Calculated properties

HSE06 + spin-orbit coupling predicts that the junction between InxGa1−xSb (x = 0.3125) and In0.5Al0.5As0.875Sb0.125, coherently strained to (110)-oriented GaSb has a conduction-band offset (In0.5Al0.5As0.875Sb0.125 minus In0.3125Ga0.6875Sb) of -0.440 eV, a valence-band offset (In0.3125Ga0.6875Sb minus In0.5Al0.5As0.875Sb0.125) of 0.725 eV, a theoretical band gap of In0.3125Ga0.6875Sb of 0.406 eV and a theoretical band gap of In0.5Al0.5As0.875Sb0.125 of 0.691 eV.

HSE06 + spin-orbit coupling predicts that the junction between aluminum arsenide and InxGa1−xP (x = 0.25), coherently strained to (001)-oriented GaAs has a conduction-band offset (In0.25Ga0.75P minus AlAs) of 0.126 eV, a valence-band offset (AlAs minus In0.25Ga0.75P) of -0.178 eV, a theoretical band gap of AlAs of 1.971 eV and a theoretical band gap of In0.25Ga0.75P of 1.919 eV.

HSE06 + spin-orbit coupling gives the junction between indium phosphide and In0.6875Al0.3125As0.625P0.375, coherently strained to (110)-oriented InP a conduction-band offset (In0.6875Al0.3125As0.625P0.375 minus InP) of 0.123 eV, a valence-band offset (InP minus In0.6875Al0.3125As0.625P0.375) of -0.157 eV, a theoretical band gap of InP of 1.384 eV and a theoretical band gap of In0.6875Al0.3125As0.625P0.375 of 1.349 eV.